Calculations on orthorhombic TiAgAl (No. 74) with r2SCAN meta-GGA yield an abs. cross section per particle volume (small sphere in water, 400–700 nm) of 21 μm²/μm³ and an abs. cross section per particle volume (small sphere in water, 700–1350 nm) of 5.7 μm²/μm³.
Calculations on tetragonal Ca₅Cu₂Cd (No. 140) with r2SCAN meta-GGA yield an abs. cross section per particle volume (small sphere in water, 400–700 nm) of 51 μm²/μm³ and an abs. cross section per particle volume (small sphere in water, 700–1350 nm) of 4.7 μm²/μm³.
Calculations on orthorhombic NbVIrPt (No. 47) with r2SCAN meta-GGA yield an abs. cross section per particle volume (small sphere in water, 400–700 nm) of 8.8 μm²/μm³ and an abs. cross section per particle volume (small sphere in water, 700–1350 nm) of 4.1 μm²/μm³.
Calculations on orthorhombic Y₆Rh₂Sn (No. 71) with r2SCAN meta-GGA yield an abs. cross section per particle volume (small sphere in water, 400–700 nm) of 17 μm²/μm³ and an abs. cross section per particle volume (small sphere in water, 700–1350 nm) of 5.6 μm²/μm³.